* Ag2Se (Pn-3m): SOGGA11 polycrystalline Poisson's ratio ν (Hill average) 0.357, polycrystalline P-wave velocity 2.685 km/s, polycrystalline transverse sound velocity 1.266 km/s, ΘD (elastic) 127.4 K [experiment: Ag2Se (P212121): Debye temperature = 141 K (298 K)]
* WMo (Fd-3m): r2SCAN meta-GGA polycrystalline Poisson's ratio ν (Hill average) 0.291, polycrystalline P-wave velocity 5.760 km/s, polycrystalline transverse sound velocity 3.128 km/s, ΘD (elastic) 414.3 K
* TaW2 (Fd-3m): DFT-LDA polycrystalline Poisson's ratio ν (Hill average) 0.370, polycrystalline P-wave velocity 4.671 km/s, polycrystalline transverse sound velocity 2.120 km/s, ΘD (elastic) 278.3 K
* SrSnS3 (Pm-3m): DFT (PBEsol) polycrystalline Poisson's ratio ν (Hill average) 0.301, polycrystalline P-wave velocity 4.949 km/s, polycrystalline transverse sound velocity 2.639 km/s, ΘD (elastic) 301.6 K
* cation-ordered rock salt Li3NbO4: HSE06 hybrid DFT polycrystalline Poisson's ratio ν (Hill average) 0.244, polycrystalline P-wave velocity 6.877 km/s, polycrystalline transverse sound velocity 4.002 km/s, ΘD (elastic) 630.3 K
* Li6PO5Br (F-43m): DFT (PBEsol) polycrystalline Poisson's ratio ν (Hill average) 0.272, polycrystalline P-wave velocity 6.333 km/s, polycrystalline transverse sound velocity 3.543 km/s, ΘD (elastic) 529.8 K
* WNi4Al (F-43m), on the lattice of WMn4Al: r2SCAN meta-GGA (remark: doubtful) polycrystalline Poisson's ratio ν (Hill average) 0.349, polycrystalline P-wave velocity 5.286 km/s, polycrystalline transverse sound velocity 2.548 km/s, ΘD (elastic) 368.8 K
* Li3TaO4 (I-43m): r2SCAN meta-GGA polycrystalline Poisson's ratio ν (Hill average) 0.237, polycrystalline P-wave velocity 5.766 km/s, polycrystalline transverse sound velocity 3.387 km/s, ΘD (elastic) 532.0 K
* Pd3Se4 (Fd-3m), in the unit cell of Mn3Se4: DFT (PBEsol) polycrystalline Poisson's ratio ν (Hill average) 0.445, polycrystalline P-wave velocity 4.245 km/s, polycrystalline transverse sound velocity 1.333 km/s, ΘD (elastic) 166.9 K
* NaPbRhH6 (F-43m): BEEF-vdW polycrystalline Poisson's ratio ν (Hill average) 0.329, polycrystalline P-wave velocity 3.277 km/s, polycrystalline transverse sound velocity 1.653 km/s, ΘD (elastic) 243.4 K
* WPtGe (Pnma): r2SCAN meta-GGA polycrystalline Poisson's ratio ν (Hill average) 0.370, polycrystalline P-wave velocity 4.516 km/s, polycrystalline transverse sound velocity 2.053 km/s, ΘD (elastic) 278.1 K
* Ti5Ir3 (Im-3m): r2SCAN meta-GGA polycrystalline Poisson's ratio ν (Hill average) 0.371, polycrystalline P-wave velocity 5.057 km/s, polycrystalline transverse sound velocity 2.293 km/s, ΘD (elastic) 312.2 K
* Na2LiNiH6 (Fm-3m): DFT (PBEsol) polycrystalline Poisson's ratio ν (Hill average) 0.196, polycrystalline P-wave velocity 6.021 km/s, polycrystalline transverse sound velocity 3.704 km/s, ΘD (elastic) 590.6 K
* HfAuCuIn (F-43m), on the lattice of HfPdCuIn: r2SCAN meta-GGA polycrystalline Poisson's ratio ν (Hill average) 0.389
* Sc3Ni2Cd (P4/mmm): HSE06 hybrid DFT polycrystalline Poisson's ratio ν (Hill average) 0.261, polycrystalline P-wave velocity 5.245 km/s, polycrystalline transverse sound velocity 2.984 km/s, ΘD (elastic) 377.8 K
* Na2TiN2 (P-3m1), in the unit cell of Cu2TiN2: DFT (PBEsol) polycrystalline Poisson's ratio ν (Hill average) 0.291, polycrystalline P-wave velocity 6.855 km/s, polycrystalline transverse sound velocity 3.718 km/s, ΘD (elastic) 575.3 K
* rock salt LaS: DFT-LDA polycrystalline Poisson's ratio ν (Hill average) 0.299, polycrystalline P-wave velocity 5.129 km/s, polycrystalline transverse sound velocity 2.748 km/s, ΘD (elastic) 316.7 K [experiment: Debye temperature = 276 K (NaCl type, calorimetric, from specific heat at helium temperatures)]
* VGa4 (Im-3m): MACE-MPA-0 (machine-learned potential) polycrystalline Poisson's ratio ν (Hill average) 0.250, polycrystalline P-wave velocity 4.751 km/s, polycrystalline transverse sound velocity 2.743 km/s, ΘD (elastic) 339.3 K
* SrGeBr6 (Fm-3m): HSE06 hybrid DFT polycrystalline Poisson's ratio ν (Hill average) 0.362
* Rb3FeH6 (Fm-3m): N12 polycrystalline Poisson's ratio ν (Hill average) 0.318, polycrystalline P-wave velocity 3.241 km/s, polycrystalline transverse sound velocity 1.673 km/s, ΘD (elastic) 222.6 K
* NaBa2O6At (Fm-3m): DFT (PBEsol) polycrystalline Poisson's ratio ν (Hill average) 0.252, polycrystalline P-wave velocity 4.665 km/s, polycrystalline transverse sound velocity 2.686 km/s, ΘD (elastic) 359.0 K
* Sr2UNiO6 (Fm-3m): DFT (PBEsol) polycrystalline Poisson's ratio ν (Hill average) 0.337, polycrystalline P-wave velocity 5.383 km/s, polycrystalline transverse sound velocity 2.670 km/s, ΘD (elastic) 376.4 K
* SrGeH6 (Fm-3m): DFT (PBEsol) polycrystalline Poisson's ratio ν (Hill average) 0.318, polycrystalline P-wave velocity 4.498 km/s, polycrystalline transverse sound velocity 2.323 km/s, ΘD (elastic) 305.4 K
* MgNi2 (Fd-3m): DFT-LDA polycrystalline Poisson's ratio ν (Hill average) 0.281, polycrystalline P-wave velocity 6.274 km/s, polycrystalline transverse sound velocity 3.461 km/s, ΘD (elastic) 498.9 K
* La3RuSi (Pm-3m): r2SCAN meta-GGA polycrystalline Poisson's ratio ν (Hill average) 0.298, polycrystalline P-wave velocity 4.025 km/s, polycrystalline transverse sound velocity 2.159 km/s, ΘD (elastic) 228.7 K
* MgSc2Fe (P4/mmm): HSE12s polycrystalline Poisson's ratio ν (Hill average) 0.164, polycrystalline P-wave velocity 6.557 km/s, polycrystalline transverse sound velocity 4.158 km/s, ΘD (elastic) 506.7 K
* PbSnS3 (Pm-3m), external pressure of 12 GPa: vdW-DF-cx polycrystalline Poisson's ratio ν (Hill average) 0.324, polycrystalline P-wave velocity 5.150 km/s, polycrystalline transverse sound velocity 2.630 km/s, ΘD (elastic) 313.1 K
* Ag3Cd (Pm-3m), in the unit cell of Ag3In: DFT (PBEsol) polycrystalline Poisson's ratio ν (Hill average) 0.363, polycrystalline P-wave velocity 3.611 km/s, polycrystalline transverse sound velocity 1.676 km/s, ΘD (elastic) 215.5 K
* Cs2TlAlCl6 (Fm-3m), in the unit cell of Cs2TlRhCl6: vdW-DF2 polycrystalline Poisson's ratio ν (Hill average) 0.352, polycrystalline P-wave velocity 3.418 km/s, polycrystalline transverse sound velocity 1.634 km/s, ΘD (elastic) 172.5 K
* cubic Laves phase ZrCo2: DFT (PBEsol) polycrystalline Poisson's ratio ν (Hill average) 0.297, polycrystalline P-wave velocity 6.165 km/s, polycrystalline transverse sound velocity 3.312 km/s, ΘD (elastic) 467.2 K [experiment: Debye temperature = 420 K (from elastic constants)]
* BaSiF6 (Fm-3m): DFT (PBEsol) polycrystalline Poisson's ratio ν (Hill average) 0.342
* CaMnAl6 (P4/mmm): DFT-LDA polycrystalline Poisson's ratio ν (Hill average) 0.290, polycrystalline P-wave velocity 6.548 km/s, polycrystalline transverse sound velocity 3.562 km/s, ΘD (elastic) 450.3 K